Simulation summary

Within r2SCAN+rVV10, AuCaSrAs (#216) is found to have a formation energy per atom of -1.08 eV/atom.
RuTa2Si2 (#127) was studied in DFT (r2SCAN), where its Ta-site Vzz equals -16.5 ×10²¹ V/m², its EFG asymmetry parameter η at the Ta site equals 0.37, its modulus of the tantalum nuclear quadrupole coupling e²Qq/h equals 1261 MHz, its highest Ta NQR frequency equals 266 MHz, its Ru-site Vzz equals -0.94 ×10²¹ V/m² and its EFG asymmetry parameter η at the Ru site equals 0.00.
The 193Ir Mössbauer spectrum of MnFe4IrSi2 (P-4m2) was studied in DFT (r2SCAN), where its Ir IS vs. Ir metal equals 0.20 mm/s.
UAg2Cs2Te4 (#12) was studied in r2SCAN+rVV10, where its mean atomic volume equals 34.8 Å3/atom.
MgMn2O8 (P-3m1) was studied in r2SCAN+rVV10, where its electron band mass equals 3.30 m0.
Within DFT (r2SCAN), PtRhTa2 (#65) is found to have an intensity reflection coefficient at 450 nm of 57 %, an intensity reflection coefficient at 550 nm of 60 %, an intensity reflection coefficient at 633 nm of 57 % and an intensity reflection coefficient at 650 nm of 56 %.
CsCl-type CoZr was studied in DFT (r2SCAN), where its interband part of Im ε(ω) at a photon energy of 0.5 eV equals 16, its interband part of Im ε(ω) at a photon energy of 0.75 eV equals 18, its interband part of Im ε(ω) at a photon energy of 1 eV equals 16, its interband part of Im ε(ω) at a photon energy of 1.25 eV equals 14, its interband part of Im ε(ω) at a photon energy of 1.5 eV equals 14 and its interband part of Im ε(ω) at a photon energy of 2 eV equals 16.
Within GW (G0W0@r2SCAN), Al2TeSe2 (I41md) is found to have a calculated Eg^dir of 4.16 eV, a quasiparticle renormalization factor Z at the VBM of 0.78, a renormalisation factor Z at the conduction-band minimum of 0.80, a calculated electronic band gap Eg with SOC included of 3.92 eV and a calculated lowest direct energy gap with spin–orbit effects of 3.97 eV.